Ti3S5Se, sheet
functional: GFN1-xTB (tight binding)
mean density of states in a window of roughly ±0.4 eV centred on EF: 0.616 states/eV per atom